First-principles data

LAK on r2SCAN geometries run on am-In2O3, O atom (bonded to 4 In; 3.25 Å from the defect) at an O vacancy (charge 0; the missing O was bonded to 3 In; nearest metals In at 1.8 Å, In at 1.8 Å, In at 2.5 Å, In at 3.4 Å and In at 3.7 Å) (remark: such values missed their lab check; a learned potential made the glass) finished: nuclear quadrupole coupling constant C_Q of ¹⁷O = -2.29 MHz
HSE06 on r2SCAN geometries run on amorphous In-Ga-Zn oxide (In:Ga:Zn = 3:1:1), O atom (bonded to 3 In and 1 Zn; 3.05 Å from the defect) at an O vacancy (charge 0; the missing O was bonded to 3 In and 1 Ga; nearest metals In at 1.7 Å, Ga at 1.7 Å, In at 2.6 Å, In at 2.8 Å and In at 3.5 Å) (remark: such values missed their lab check; a learned potential made the glass) finished: nuclear quadrupole coupling constant C_Q of ¹⁷O = -2.31 MHz
r²SCAN run on a-InGaZnO (In:Ga:Zn = 2:1:1), O atom (bonded to 2 In, 1 Ga and 1 Zn; to 1 In, 1 Ga and 1 Zn without the defect; 2.95 Å from the defect) at an O vacancy holding one H (charge -1; as H on metal; the missing O was bonded to 1 In, 1 Ga and 2 Zn; nearest metals In at 1.8 Å, Zn at 2.0 Å, Zn at 2.3 Å, Ga at 2.7 Å and Ga at 3.5 Å) (remark: such values missed their lab check; a learned potential made the glass; it may ionize in a larger cell; metals trap two of the electrons, and in HSE06 such forms are almost never as stable as charge +1) finished: nuclear quadrupole coupling constant C_Q of ¹⁷O = 2.87 MHz, asymmetry parameter of the nuclear quadrupole interaction = 0.54
r2SCAN with semicore states run on melt-quenched amorphous InGaZnO4 (quench rate 270 K/ps), O atom (bonded to 2 In and 1 Ga at 1.82 to 2.20 Å), quenched sample no. 4, free of defects (remark: such values missed their lab check; a learned potential made the glass; the sign means little, as η is near 1) finished: nuclear quadrupole coupling constant C_Q of ¹⁷O = 5.04 MHz
LAK on r2SCAN geometries run on Ga-Zn-O in the amorphous phase (Ga:Zn at. ratio 1:5), O atom (bonded to 4 Zn; 3.96 Å from the defect) at interstitial H (charge +1; as a hydroxyl; nearest metals Zn at 2.4 Å, Zn at 2.6 Å, Zn at 2.6 Å, Zn at 3.0 Å and Ga at 3.0 Å) (remark: such values missed their lab check; a learned potential made the glass) finished: nuclear quadrupole coupling constant C_Q of ¹⁷O = -1.45 MHz
HSE06 on r2SCAN geometries run on a-InGaZnO (In:Ga:Zn = 4:2:3), O atom (bonded to 2 In and 1 Ga; 3.27 Å from the defect) at an O vacancy holding two H (charge 0; as two H on metals; the missing O was bonded to 4 In; nearest metals In at 2.1 Å, In at 2.2 Å, In at 2.6 Å, In at 2.6 Å and In at 3.3 Å) (remark: such values missed their lab check; a learned potential made the glass) finished: nuclear quadrupole coupling constant C_Q of ¹⁷O = 4.41 MHz
r²SCAN run on amorphous In-Zn oxide (In:Zn = 1:5), O atom (bonded to 4 Zn; 3.77 Å from the defect) at interstitial H (charge +1; as a hydroxyl; nearest metals Zn at 2.3 Å, Zn at 2.4 Å, Zn at 2.4 Å, Zn at 2.5 Å and Zn at 2.9 Å) (remark: such values missed their lab check; a learned potential made the glass; includes a lasting rearrangement of the glass) finished: nuclear quadrupole coupling constant C_Q of ¹⁷O = 3.32 MHz, asymmetry parameter of the nuclear quadrupole interaction = 0.40
HSE06 on r2SCAN geometries run on a-InGaZnO (In:Ga:Zn = 3:1:2), O atom (of a hydroxyl; neighbours Zn at 1.97 Å (which has 3 O), In at 2.15 Å (6 O), In at 2.35 Å (5 O); H at 1.024 Å; 1.02 Å from the defect) at an O vacancy holding two H (charge +2; as one H on metal and a hydroxyl; the missing O was bonded to 1 In, 1 Ga and 2 Zn; nearest metals Zn at 1.7 Å, Ga at 2.0 Å, Zn at 2.1 Å, In at 3.0 Å and Ga at 3.4 Å) (remark: such values missed their lab check; a learned potential made the glass; includes a lasting rearrangement of the glass) finished: nuclear quadrupole coupling constant C_Q of ¹⁷O = -3.06 MHz, asymmetry parameter of the nuclear quadrupole interaction = 0.61
LAK on r2SCAN geometries run on a-InGaZnO (In:Ga:Zn = 5:1:3), O atom (bonded to 2 In and 2 Zn; 2.77 Å from the defect) at an O vacancy (charge +2; the missing O was bonded to 3 In and 1 Ga; nearest metals In at 2.3 Å, In at 2.3 Å, Ga at 2.5 Å, In at 2.6 Å and In at 3.4 Å) (remark: such values missed their lab check; a learned potential made the glass; the sign means little, as η is near 1) finished: nuclear quadrupole coupling constant C_Q of ¹⁷O = 2.22 MHz
r²SCAN run on a-InGaZnO (In:Ga:Zn = 4:1:1), O atom (bonded to 2 In and 1 Ga at 1.82 to 2.17 Å), quenched sample no. 3, free of defects (remark: such values missed their lab check; a learned potential made the glass) finished: nuclear quadrupole coupling constant C_Q of ¹⁷O = 5.20 MHz, asymmetry parameter of the nuclear quadrupole interaction = 0.36
LAK on r2SCAN geometries run on amorphous In-Ga-Zn oxide (In:Ga:Zn = 1:1:2), O atom (bonded to 1 Ga and 2 Zn; 3.91 Å from the defect) at interstitial H (charge +1; as a hydroxyl; nearest metals In at 2.5 Å, In at 2.6 Å, Zn at 2.7 Å, In at 2.8 Å and Zn at 2.8 Å) (remark: such values missed their lab check; a learned potential made the glass) finished: nuclear quadrupole coupling constant C_Q of ¹⁷O = 4.33 MHz
LAK on r2SCAN geometries run on amorphous In-Ga-Zn oxide (In:Ga:Zn = 1:3:2), O atom (bonded to 1 In and 2 Ga; 2.94 Å from the defect) at interstitial H (charge -1; as H on metal; nearest metals Zn at 1.8 Å, In at 1.9 Å, Ga at 2.7 Å, In at 3.2 Å and Ga at 3.2 Å) (remark: such values missed their lab check; a learned potential made the glass; usually not the lowest form at this charge) finished: nuclear quadrupole coupling constant C_Q of ¹⁷O = 5.20 MHz
HSE06 on r2SCAN geometries run on Ga-Zn-O in the amorphous phase (Ga:Zn at. ratio 1:1), O atom (bonded to 2 Ga and 2 Zn; to 2 Ga and 1 Zn without the defect; 3.12 Å from the defect) at an O vacancy (charge 0; the missing O was bonded to 2 Ga and 1 Zn; nearest metals Zn at 1.6 Å, Ga at 1.6 Å, Ga at 2.7 Å, Zn at 3.7 Å and Ga at 3.7 Å) (remark: such values missed their lab check; a learned potential made the glass) finished: nuclear quadrupole coupling constant C_Q of ¹⁷O = 5.43 MHz
r2SCAN with semicore states run on In-Zn-O in the amorphous phase (In:Zn at. ratio 1:3), O atom (bonded to 2 In and 2 Zn at 1.97 to 2.25 Å), quenched sample no. 2, free of defects (remark: such values missed their lab check; a learned potential made the glass) finished: nuclear quadrupole coupling constant C_Q of ¹⁷O = 1.99 MHz
HSE06 on r2SCAN geometries run on In-Zn-O in the amorphous phase (In:Zn at. ratio 1:2), O atom (bonded to 3 In and 1 Zn at 1.95 to 2.26 Å), quenched sample no. 1, free of defects (remark: such values missed their lab check; a learned potential made the glass) finished: nuclear quadrupole coupling constant C_Q of ¹⁷O = 2.47 MHz
LAK on r2SCAN geometries run on a-InGaZnO (In:Ga:Zn = 1:3:6), O atom (bonded to 1 Ga and 3 Zn; 3.02 Å from the defect) at an O vacancy (charge 0; the missing O was bonded to 4 Zn; nearest metals Zn at 1.6 Å, Zn at 1.7 Å, Zn at 1.8 Å, Zn at 1.9 Å and Zn at 2.7 Å) (remark: such values missed their lab check; a learned potential made the glass) finished: nuclear quadrupole coupling constant C_Q of ¹⁷O = 2.55 MHz
LAK on r2SCAN geometries run on Ga-Zn-O in the amorphous phase (Ga:Zn at. ratio 5:1), O atom (bonded to 3 Ga at 1.90 to 1.98 Å), quenched sample no. 2, free of defects (remark: such values missed their lab check; a learned potential made the glass) finished: nuclear quadrupole coupling constant C_Q of ¹⁷O = 5.62 MHz
LAK on r2SCAN geometries run on a-InGaZnO (In:Ga:Zn = 1:2:1), O atom (bonded to 2 In, 1 Ga and 1 Zn; 2.96 Å from the defect) at interstitial H (charge -1; as a hydroxyl; nearest metals Ga at 2.3 Å, In at 2.4 Å, Ga at 2.6 Å, Zn at 2.6 Å and In at 2.6 Å) (remark: such values missed their lab check; a learned potential made the glass; metals trap two of the electrons, and in HSE06 such forms are almost never as stable as charge +1; includes a lasting rearrangement of the glass) finished: nuclear quadrupole coupling constant C_Q of ¹⁷O = 2.21 MHz
HSE06 on r2SCAN geometries run on In-Zn-O in the amorphous phase (In:Zn at. ratio 1:1), O atom (bonded to 2 In and 2 Zn; 3.33 Å from the defect) at an O vacancy holding one H (charge +1; as H on metal; the missing O was bonded to 3 In and 1 Zn; nearest metals Zn at 2.0 Å, In at 2.2 Å, In at 2.2 Å, In at 2.7 Å and Zn at 3.3 Å) (remark: such values missed their lab check; a learned potential made the glass) finished: nuclear quadrupole coupling constant C_Q of ¹⁷O = -1.97 MHz
r2SCAN with semicore states run on a-InGaZnO (In:Ga:Zn = 10:1:1), O atom (bonded to 3 In and 1 Zn at 2.05 to 2.22 Å), quenched sample no. 2, free of defects (remark: such values missed their lab check; a learned potential made the glass) finished: nuclear quadrupole coupling constant C_Q of ¹⁷O = -2.35 MHz
LAK on r2SCAN geometries run on amorphous In-Ga oxide (In:Ga = 1:1), O atom (bonded to 1 In and 2 Ga at 1.82 to 2.11 Å), defect-free, quenched sample 1 (remark: such values missed their lab check; a learned potential made the glass) finished: nuclear quadrupole coupling constant C_Q of ¹⁷O = 5.92 MHz
r2SCAN with semicore states run on amorphous In-Ga-Zn oxide (In:Ga:Zn = 3:2:1), O atom (bonded to 3 In at 2.07 to 2.13 Å), defect-free, quenched sample 2 (remark: such values missed their lab check; a learned potential made the glass) finished: nuclear quadrupole coupling constant C_Q of ¹⁷O = 6.14 MHz
LAK on r2SCAN geometries run on amorphous In-Ga oxide (In:Ga = 2:1), O atom (bonded to 2 In and 1 Ga; to 3 In and 1 Ga without the defect; 1.78 Å from the defect) at interstitial H (charge +1; as a hydroxyl; nearest metals Ga at 2.5 Å, Ga at 2.6 Å, Ga at 2.6 Å, In at 2.8 Å and In at 2.9 Å) (remark: such values missed their lab check; a learned potential made the glass) finished: nuclear quadrupole coupling constant C_Q of ¹⁷O = -2.29 MHz
HSE06 on r2SCAN geometries run on amorphous In-Ga oxide (In:Ga = 1:5), O atom (bonded to 1 In and 2 Ga; 2.56 Å from the defect) at an O vacancy holding two H (charge 0; as two H on metals; the missing O was bonded to 1 In and 3 Ga; nearest metals Ga at 2.1 Å, Ga at 2.1 Å, In at 2.3 Å, Ga at 2.8 Å and In at 3.5 Å) (remark: such values missed their lab check; a learned potential made the glass) finished: nuclear quadrupole coupling constant C_Q of ¹⁷O = 5.56 MHz